{"compound": "hafnium niobium oxide HfNbO₄", "space_group": "P4̄m2, no. 115", "method": "vdW-DF-cx", "density of states within about 0.2 eV of the Fermi level [states/eV per atom]": 0.648}